Computed values

1. GaInO3 II, under uniaxial strain of -1.5% in the [11-20] direction: GGA-PBEsol static dielectric constant κ 12.7
2. ZnSrO2 [R-3m], under biaxial strain of +2% in the (10-10) plane: r2SCAN+D4 static dielectric constant κ 6.8
3. GeN3Cl [P21/m]: GGA-PBEsol static dielectric constant κ 30.5
4. PtZn2O4 [Cmmm]: GGA-PBEsol (remark: doubtful) static dielectric constant κ 15.2
5. Lu2MgGeO6 [R3]: GGA-PBEsol static dielectric constant κ 13.9
6. Y2GeMoO8 [I-4]: r2SCAN+D3(BJ) static dielectric constant κ 15.7
7. BiAlO3 [C2/m]: GGA-PBEsol static dielectric constant κ 21.5 [expt.: BiAlO3 (rhombohedral, R3c): static permittivity 94.2 (ceramic, 298 K)]
8. RbIF6 [R-3]: GGA-PBEsol static dielectric constant κ 8.0
9. Mg7CaO8 [P3m1]: GGA-PBEsol static dielectric constant κ 6.6
10. zinc-blende BP [F-43m]: GGA-PBEsol static dielectric constant κ 9.4 [expt.: static permittivity 11 (zincblende, 300 K)]
11. KRb3Pt2H4 [P-4m2], -0.8% uniaxial strain along [100]: r2SCAN meta-GGA static dielectric constant κ 6.5
12. AuScSr2O6 [Fm-3m], keeping the Ba2ScAuO6 lattice: r2SCAN meta-GGA (remark: doubtful: two programs disagree under PBEsol) static dielectric constant κ 51.1